Simulation summary

compound, system, functional, remark, H − H(separated reactants) at 298 K [kJ/mol]
complex between the products WOF3 and HF of the gas-phase WOF4 + H abstraction reaction, doublet state, PW6B95-D3(BJ)//ωB97X-D3(BJ), not checked against measurements; strong spin-orbit coupling is left out, -72.2